bare Cu(111) slab, reaction Ru(EtCp)2 → C14H17Ru* + H* (by C-H scission; Ru(EtCp)2 = bis(ethylcyclopentadienyl)ruthenium) at a full inhibitor layer of imidazole (bound by imidazole → C3H3N2* + ½ H2; 6.1 per nm²), less one molecule per cell,, simulation cell cross-section 1.48 nm² / r²SCAN+rVV10 / Bader charge on the reacting Cu atom in the transition state 0.15 e / Bader charge on the reacting C atom in the transition state -0.17 e / Bader charge on the reacting H atom in the transition state -0.08 e